formula	symmetry	theory	bulk modulus [GPa]
Cd4BeTe5	Imm2	r2SCAN+rVV10	45
SnAs₄O₁₂	Pbcn	DFT-r2SCAN	15